Computed values

When the (101) surface of ZrTe2Se in P21/m is calculated with r²SCAN+D4, the surface energy γ is 0.19 J/m^2.

We ran r2SCAN on the (-411) facet of ZnHf<sub>2</sub>Zr<sub>3</sub>Ta<sub>2</sub>O<sub>16</sub> in P-1, no. 2 and found that its surface energy γ is 1.29 J/m^2.

When the (001) facet of Tl<sub>3</sub>InSb<sub>2</sub>Te<sub>2</sub>Se<sub>4</sub> in P2/m, no. 10 is calculated with r2SCAN, the surface energy γ is 0.14 J/m^2.

We ran r2SCAN on the (10-11) surface of Rb6Bi2O in R-3 and found that its surface energy γ is 0.18 J/m^2.

When the (10-12) facet of AgScSe<sub>2</sub> in P-3m1, no. 164 is calculated with r2SCAN, the surface energy γ is 0.35 J/m^2.

We ran r2SCAN on the (211) facet of Li<sub>3</sub>Pt<sub>4</sub>Al in Im-3m, no. 229 and found that its surface energy γ is 1.77 J/m^2.

When the (11-20) surface of Be7SnTe8 in P3m1 is calculated with r²SCAN+rVV10, the surface energy γ is 0.50 J/m^2.

We ran r2SCAN on the (10-11) facet of GeSiB<sub>38</sub>As<sub>38</sub> in P3, no. 143 and found that its surface energy γ is 1.68 J/m^2.

We ran r2SCAN on the (01-15) surface of Sr4Ti3Nb2O15 in R-3m and found that its surface energy γ is 1.10 J/m^2.

When the (105) facet of CaRh<sub>2</sub>As<sub>2</sub> in I4/mmm, no. 139 is calculated with r2SCAN, the surface energy γ is 0.60 J/m^2.

We ran r²SCAN+rVV10 on the (100) surface of Mg2SnTe4 in I-4 and found that its surface energy γ is 0.43 J/m^2.

When the (100) surface of Ra2GeO4 in Pnma is calculated with r2SCAN, the surface energy γ is 0.70 J/m^2.

When the (100) facet of CsCuGeSe<sub>3</sub> in P222<sub>1</sub>, no. 17 is calculated with r2SCAN (remark: may be polar), the surface energy γ is 0.40 J/m^2.

When the (102) facet of Cs<sub>2</sub>SnGe in P-42c, no. 112 is calculated with r2SCAN (remark: perhaps lowered by a distortion), the surface energy γ is 0.22 J/m^2.

We ran r2SCAN on the (104) facet of BeSb<sub>2</sub> in P4<sub>1</sub>2<sub>1</sub>2, no. 92 and found that its surface energy γ is 0.63 J/m^2.

We ran r2SCAN on the (110) facet of OsGe<sub>2</sub> in C2/m, no. 12 and found that its surface energy γ is 1.41 J/m^2.

When the (110) facet of BaTiWO<sub>6</sub> in Pmc2<sub>1</sub>, no. 26 is calculated with r²SCAN+rVV10, the surface energy γ is 0.83 J/m^2.

We ran r²SCAN+rVV10 on the (001) facet of AgGeSbO<sub>5</sub> in Pna2<sub>1</sub>, no. 33 (remark: may be polar) and found that its surface energy γ is 1.44 J/m^2.

We ran r2SCAN on the (11-20) facet of CaTiO<sub>3</sub> in R-3c, no. 167 and found that its surface energy γ is 1.21 J/m^2.

We ran r2SCAN on the (10-13) facet of hexagonal ε-NbN and found that its surface energy γ is 1.81 J/m^2.

When the (31-1) facet of Zr<sub>6</sub>Ti<sub>2</sub>Re in C2/m, no. 12 is calculated with r2SCAN, the surface energy γ is 1.87 J/m^2.

We ran r2SCAN on the (001) facet of Ir<sub>3</sub>Ge in I4/mcm, no. 140 and found that its surface energy γ is 2.39 J/m^2.

We ran r²SCAN+rVV10 on the (201) facet of Cs<sub>2</sub>HgSiTe<sub>4</sub> in C2/c, no. 15 (remark: perhaps lowered by a distortion) and found that its surface energy γ is 0.24 J/m^2.

When the (10-10) surface of Sc3Si5 in P-62m is calculated with r2SCAN, the surface energy γ is 1.04 J/m^2.